DFT results

Zr-Co-Cu compound Zr4Co3Cu in Pmm2
functional: r²SCAN
remark: elastically unstable
density: 7.55 g/cm³

W2MoTe2Se2S2 in P3m1
functional: r2SCAN+rVV10
density: 7.93 g/cm³

TlInSiS4 in Pnma
functional: r2SCAN+rVV10
remark: elastically unstable
density: 4.27 g/cm³
experimental value: TlInSiS4 (orthorhombic): density 4.34 g/cm³ (calculated from lattice parameters)

lanthanum palladium platinum arsenide La2PdPt3As4 in P-4m2
functional: r²SCAN
density: 10.7 g/cm³

Ba-Ag-In-Sn compound Ba2Ag4In3Sn in P-4m2
functional: r²SCAN
density: 7.19 g/cm³

Ba-Mg-Cu compound Ba2MgCu2 in P4/mbm
functional: r²SCAN
remark: elastically unstable
density: 4.62 g/cm³

barium strontium bismuth oxide BaSrBiO4 in I4mm
functional: r²SCAN
density: 6.70 g/cm³

radium rhodium fluoride RaRhF6 in R-3m
functional: r²SCAN
density: 5.99 g/cm³

Ca-Mg-Ga compound Ca8MgGa2 in Immm
functional: r²SCAN
density: 2.26 g/cm³

barium silver gallium germanide BaAgGaGe2 in I-4m2
functional: r²SCAN
density: 6.68 g/cm³

calcium nickel palladium oxide CaNiPdO4 in Imma
functional: r2SCAN+U
remark: elastically unstable
density: 5.21 g/cm³

La3Cu4Sb4O2 in I4/mmm
functional: r²SCAN
density: 7.27 g/cm³

CaC2O2N2 in R3c
functional: r²SCAN
density: 2.68 g/cm³

Ta-Nb-Zn compound TaNbZn in Cmme
functional: r²SCAN
density: 11.1 g/cm³

Cs2H4TeO6 in C2/c
functional: r2SCAN+rVV10
density: 4.16 g/cm³

In-Ga compound In4Ga5 in I4/mmm
functional: r²SCAN
density: 6.87 g/cm³